CuFe4S4 [Pmm2, No. 25]; r2SCAN+rVV10; net magnetization: 0.00 μB/atom
ZrIBr2 [Amm2, No. 38]; HSEsol; net magnetization: 0.00 μB/atom